Within r2SCANh, Sb on the S site (Sb_S) in In₃GaSe₃S (P3m1, trigonal) (-3% biaxial strain in the (0001) plane (indexed on the ordered cell), 1 in 4) is found to have a calculated widest gap near the Fermi level of 1.395 eV and a calculated gap between filled and empty levels of 0.000 eV.
Within rev-vdW-DF2, a neutral O vacancy in MgSn3O4 (I4mm) (32-atom cell) (remark: doubtful) is found to have a calculated widest gap near the Fermi level of 0.694 eV.
Within PBEsol0, P on the O site (P_O) in cubic antiperovskite Na₃OCl (12.5% P doping) (remark: doubtful: the cells may be in different spin or electronic states, so their differences needn't come from the stated change) is found to have a calculated widest gap near the Fermi level of 1.994 eV and a calculated gap between filled and empty levels of 1.994 eV.
Mg on the Zn site (Mg_Zn) (site 2 of 2) in Cd₄Zn₂SSe₅ (P3m1, trigonal) (on 1 of 6 sublattice sites) was studied in HSE06@PBE, where its calculated widest gap near the Fermi level equals 1.574 eV and its calculated gap between filled and empty levels equals 1.574 eV.